DFT results

Crystal; Space group; Method; Result
Zr2NpK2S6; C2/m, monoclinic; r2SCAN+rVV10; V/N 25.6 A^3/atom
ordered MnIn0.5Ga0.5O3; R3, rhombohedral; r2SCAN+U; "Bader volume averaged over Mn sites 8.2 Å³; Bader volume averaged over In sites 11.8 Å³; Bader volume averaged over Ga sites 7.2 Å³; Bader volume averaged over O sites 12.0 Å³"
As2P; Cm, monoclinic; r2SCAN+rVV10; C46 6.2 GPa
Pd9Hf2Sc; P4/mmm, tetragonal; r2SCAN; ρλ product along the least favorable axis 34.8 ×10⁻¹⁶ Ω m²